DFT results

NTi (ε = +2% along [001], all other strain components zero) was studied in PBE, where its average nearest-neighbor distance equals 2.124 angstrom, its shortest N–neighbor distance in the first coordination shell equals 2.124 angstrom and its maximum distance from N to its first-shell neighbors equals 2.166 angstrom.
Within PBEsol, Cs2SiSe3 (C2/m) (+5.4% shear strain between [001] and [010]) is found to have an average nearest-neighbor distance of 2.691 angstrom, a shortest Cs–neighbor distance in the first coordination shell of 3.530 angstrom and a maximum distance from Cs to its first-shell neighbors of 4.057 angstrom.
rhombohedral ordered Mg0.75Zn0.25Se (R-3m) (+4.5% [0001]/[1-100] shear strain) was studied in PBEsol, where its average nearest-neighbor distance equals 2.659 angstrom, its shortest Zn–neighbor distance in the first coordination shell equals 2.614 angstrom and its maximum distance from Zn to its first-shell neighbors equals 2.754 angstrom.
Within PBE, orthorhombic MnNi3 (Pmmm) is found to have an average nearest-neighbor distance of 2.489 angstrom, a lattice parameter a of 2.585 angstrom, a b-axis lattice constant of 3.490 angstrom, a lattice parameter c of 5.086 angstrom and a mean Ni-site bond distance (CN = 8) of 2.504 angstrom.
Within PBE+D3(BJ), orthorhombic ordered W0.75Mo0.25Se2 (Imm2) ((010) biaxial strain, ε∥ = +1.6%, ε⊥ = 0) is found to have an average nearest-neighbor distance of 2.544 angstrom, a shortest W–neighbor distance in the first coordination shell of 2.539 angstrom and a maximum distance from W to its first-shell neighbors of 2.547 angstrom.
monoclinic O8SiZr3 (P2/m) (lattice fixed to that of Sn3SiO8) was studied in r²SCAN, where its average nearest-neighbor distance equals 1.932 angstrom and its mean Zr-site bond distance (CN = 6) equals 2.060 angstrom.
orthorhombic FPV (Cmmm) (lattice fixed to that of NbPF) was studied in PBEsol, where its average nearest-neighbor distance equals 2.189 angstrom and its average V-site bond length (first coordination sphere) equals 2.125 angstrom.
rhombohedral AgBrPSc (R3m) (lattice fixed to that of KScPBr) was studied in PBE, where its average nearest-neighbor distance equals 2.618 angstrom and its mean Ag-site bond distance (CN = 6) equals 2.789 angstrom.
Within PBE, rhombohedral GeMg2O6Ti (R3) ((10-10) biaxial strain, ε∥ = -2.4%, ε⊥ = 0) is found to have an average nearest-neighbor distance of 1.890 angstrom, a shortest Mg–neighbor distance in the first coordination shell of 2.002 angstrom and a maximum distance from Mg to its first-shell neighbors of 2.165 angstrom.
Within PBE, WMoO6 (Pmma) (+1.2% shear strain between [100] and [001]) is found to have an average nearest-neighbor distance of 1.822 angstrom, a shortest W–neighbor distance in the first coordination shell of 1.760 angstrom and a maximum distance from W to its first-shell neighbors of 1.913 angstrom.
rhombohedral GaMg2Ni3 (R-3m) (ε = +4.5% along [1-100], all other strain components zero) was studied in PBEsol, where its average nearest-neighbor distance equals 2.521 angstrom, its shortest Ni–neighbor distance in the first coordination shell equals 2.384 angstrom and its maximum distance from Ni to its first-shell neighbors equals 2.930 angstrom.
Within PBEsol, FeCoB (Fmmm) (+1.5% shear strain between [010] and [100]) is found to have an average nearest-neighbor distance of 2.100 angstrom, a shortest Fe–neighbor distance in the first coordination shell of 2.138 angstrom and a maximum distance from Fe to its first-shell neighbors of 2.656 angstrom.
3R-S2W (+2.4% [1-100]/[0001] shear strain) was studied in PBE+D3(BJ), where its average nearest-neighbor distance equals 2.406 angstrom, its shortest S–neighbor distance in the first coordination shell equals 2.405 angstrom and its maximum distance from S to its first-shell neighbors equals 2.410 angstrom.
Within PBE, orthorhombic InSbTe3 (Immm) (lattice fixed to that of BiSbTe3) is found to have an average nearest-neighbor distance of 3.112 angstrom and a mean In-site bond distance (CN = 6) of 3.194 angstrom.
Within PBEsol, orthorhombic As2O5 (Fdd2) (lattice fixed to that of P2O5) is found to have an average nearest-neighbor distance of 1.678 angstrom and a mean As-site bond distance (CN = 4) of 1.724 angstrom.
trigonal Bi2CrMnYb (P3m1) ((0001) biaxial strain, ε∥ = +3%, ε⊥ = 0) was studied in PBE, where its average nearest-neighbor distance equals 2.904 angstrom, its shortest Bi–neighbor distance in the first coordination shell equals 2.812 angstrom and its maximum distance from Bi to its first-shell neighbors equals 2.872 angstrom.
A sheet of Nb4Te3SSe4 (+3.2% uniaxial strain along a shortest lattice vector) was studied in LDA, where its average nearest-neighbor distance equals 2.565 angstrom, its thickness between the outermost atoms equals 3.521 angstrom, its shortest Se–neighbor distance in the first coordination shell equals 2.549 angstrom, its maximum distance from Se to its first-shell neighbors equals 2.599 angstrom and its lateral strain ε_lat (in-plane) equals -0.501 %.
tetragonal Ba2O6PbSn (P4/mmm) (lattice fixed to that of Sr2PbSnO6) was studied in PBE, where its average nearest-neighbor distance equals 2.249 angstrom and its mean Ba-site bond distance (CN = 12) equals 2.971 angstrom.
trigonal C5GeSi4Sn2 (P3m1) ((10-10) biaxial strain, ε∥ = +3.6%, ε⊥ = 0) was studied in r²SCAN, where its average nearest-neighbor distance equals 2.017 angstrom, its shortest C–neighbor distance in the first coordination shell equals 1.905 angstrom and its maximum distance from C to its first-shell neighbors equals 2.298 angstrom.
tetragonal N3Nb2Ti (I4/mmm) (lattice fixed to that of HfNb2N3) was studied in r²SCAN, where its average nearest-neighbor distance equals 2.178 angstrom and its mean Ti-site bond distance (CN = 6) equals 2.188 angstrom.
Within PBE+D3(BJ), tetragonal CGe2O2 (I-4m2) ((001) biaxial strain, ε∥ = -2.4%, ε⊥ = 0) is found to have an average nearest-neighbor distance of 1.828 angstrom, a shortest O–neighbor distance in the first coordination shell of 1.805 angstrom and a maximum distance from O to its first-shell neighbors of 1.805 angstrom.
trigonal MgO4Sn2Zn (P3m1) (lattice fixed to that of MgCd2ZnO4) was studied in PBEsol, where its average nearest-neighbor distance equals 2.018 angstrom and its mean Sn-site bond distance (CN = 4) equals 2.257 angstrom.
Fe13Sn3 (Pm-3m) (on the lattice of Fe13Ge3) was studied in PBEsol, where its average nearest-neighbor distance equals 2.381 angstrom and its mean Sn-site bond distance (CN = 8) equals 2.479 angstrom.
trigonal CdS3Se3Zn5 (P3m1) (+0.75% [1-100]/[11-20] shear strain) was studied in PBE, where its average nearest-neighbor distance equals 2.417 angstrom, its shortest Zn–neighbor distance in the first coordination shell equals 2.346 angstrom and its maximum distance from Zn to its first-shell neighbors equals 2.480 angstrom.